First-principles data

| Compound | Case | Functional | Remark | σ_ion (total, electron impact, 10 eV) [Å²] | σ_ion (total, electron impact, 12 eV) [Å²] | σ_ion (total, electron impact, 15 eV) [Å²] | σ_ion (total, electron impact, 20 eV) [Å²] | σ_ion (total, electron impact, 30 eV) [Å²] | σ_ion (total, electron impact, 50 eV) [Å²] |
|---|---|---|---|---|---|---|---|---|---|
| gaseous SiMe2F(NHSiMe3) | name: fluorodimethyl(trimethylsilylamino)silane | binary-encounter-Bethe (BEB) theory on G0W0 levels//ωB97X-D3(BJ) | not checked against measurements | 0.0377 | 0.554 | 2.69 | 8.53 | 17.0 | 23.9 |
| gaseous SnH(OH)2 | name: hydridodihydroxotin | binary-encounter-Bethe (BEB) theory on G0W0 levels//ωB97X-D3(BJ) | not checked against measurements | 0.113 | 0.370 | 1.38 | 3.24 | 5.79 | 7.92 |
| gaseous WBr3 | name: tungsten tribromide | binary-encounter-Bethe (BEB) theory on G0W0 levels//ωB97X-D3(BJ) | not checked against measurements | 0.350 | 1.20 | 4.49 | 9.25 | 14.7 | 18.1 |
| gaseous LaCl2(NHtBu) | name: (tert-butylamido)dichlorolanthanum | binary-encounter-Bethe (BEB) theory on G0W0 levels//ωB97X-D3(BJ) | not checked against measurements | 0.188 | 1.30 | 4.84 | 11.0 | 19.3 | 25.9 |
| gaseous PI2 | name: phosphorus diiodide | binary-encounter-Bethe (BEB) theory on G0W0 levels//ωB97X-D3(BJ) | not checked against measurements | 0.320 | 1.91 | 4.95 | 8.79 | 13.1 | 15.2 |
| gaseous Ti(SMe)4 | name: tetrakis(methanethiolato)titanium | binary-encounter-Bethe (BEB) theory on G0W0 levels//ωB97X-D3(BJ) | not checked against measurements | 0.686 | 3.28 | 7.65 | 15.5 | 25.7 | 32.8 |
| gaseous ZnH(hmds) | name: (bis(trimethylsilyl)amido)hydridozinc | binary-encounter-Bethe (BEB) theory on G0W0 levels//ωB97X-D3(BJ) | not checked against measurements | 0.163 | 1.14 | 4.41 | 11.8 | 21.9 | 29.7 |
| gaseous MoCl2(OMe) | name: dichloro(methoxo)molybdenum | binary-encounter-Bethe (BEB) theory on G0W0 levels//ωB97X-D3(BJ) | not checked against measurements | 0.187 | 0.662 | 2.87 | 6.72 | 11.9 | 16.0 |
| gaseous Ti(NH2)4 | name: tetraamidotitanium | binary-encounter-Bethe (BEB) theory on G0W0 levels//ωB97X-D3(BJ) | not checked against measurements | 0.326 | 1.39 | 3.37 | 6.86 | 11.5 | 15.4 |
| gaseous SiMe3(NC4H8) | name: trimethyl(pyrrolidino)silane | binary-encounter-Bethe (BEB) theory on G0W0 levels//ωB97X-D3(BJ) | not checked against measurements | 0.295 | 0.961 | 3.69 | 9.86 | 18.7 | 25.5 |
| gaseous ZrF2(NMe2)2 | name: bis(dimethylamido)difluorozirconium | binary-encounter-Bethe (BEB) theory on G0W0 levels//ωB97X-D3(BJ) | not checked against measurements | 0.345 | 1.03 | 2.70 | 7.50 | 14.8 | 21.3 |
| gaseous NiCl2(AsH3) | name: (arsine)dichloronickel | binary-encounter-Bethe (BEB) theory on G0W0 levels//ωB97X-D3(BJ) | not checked against measurements | 0.00371 | 0.460 | 2.31 | 5.48 | 9.79 | 13.4 |